First-principles data

LAK gives AlRu3Sc2 (space group P-3m1, trigonal) (remark: doubtful: it includes the strain energy of another functional's geometry) a formation energy referenced to the Pm-3m phases of ScRu and AlRu of 20.05 meV/atom.